Calculations on SeO (space group Ama2) with rev-vdW-DF2 (remark: doubtful) yield a directional harmonic mean hole mass ⟨1/m_h*⟩⁻¹ of 0.557 m0.
With revTPSS, we obtain for Zr2HfPdSi4 (space group Pm) (+3.6% uniaxial strain along [100]) a N(E) within ~0.2 eV of E_F of 0.411 states/eV per atom.
With DFT-HSE06, we obtain for Bi₃O₄At (space group P4/mmm, no. 123) an energy at which optical absorption first reaches 10 per micrometre of 3.327 eV, a power reflection coefficient at 589 nm of 22.16 %, a refractive index at a wavelength of 589 nm of 2.778, a 589 nm extinction coefficient of 0.035, a refractive index at a wavelength of 193 nm of 2.068 and a 193 nm extinction coefficient of 1.930.
Calculations on ZnSiPAs (space group Cc, no. 9) with DFT-HSE06 yield a mean atomic volume of 20.2 Å³ per atom.
With rVV10, we obtain for C10H4F2O2Te (space group Pnma) an incompressibility of 14 GPa.
With DFT (LDA), we obtain for CuPt₆Cr (space group P4/mmm, no. 123) (P4/mmm order with 33% unlike pairs) a N(E) within ~0.4 eV of E_F of 1.054 states/eV per atom, a spin polarisation of the electronic states near the Fermi level of 28.71 % and a largest atomic spin magnetic moment of 1.990 μB.
With rVV10, we obtain for C32H16O6 (space group P21/c) (at 3 GPa) (remark: doubtful: the cell isn't fully relaxed) a computed E_g of 0.61 eV.
With SCAN, we obtain for Mo₂VO₈ (space group P3̄m1, no. 164) a N(E) within ~0.4 eV of E_F of 0.203 states/eV per atom, a spin polarisation of the electronic states near the Fermi level of 98.95 % and a largest atomic spin magnetic moment of 0.907 μB.
With DFT-PBEsol, we obtain for Fe₃C₂ (space group Cmcm, no. 63) an incompressibility of 303 GPa.
With DFT (LDA), we obtain for MnPd2In (space group Fm-3m) (+3% biaxial strain in the (001) plane) a net spin moment of 1.01 μB/atom.
With DFT-HSE06, we obtain for Zn4SeTe2S (space group Cm) (+0.8% uniaxial strain along [001]) a conduction-band effective mass of 0.16 m0.
Calculations on TiZr₂SrBa₂O₉ (space group P3̄m1, no. 164) (on the lattice of Ba2SrZr2PbO9) with DFT-HSE06 yield a computed direct gap E_g,dir of 4.114 eV and a directional harmonic mean hole mass ⟨1/m_h*⟩⁻¹ of 1.258 m0.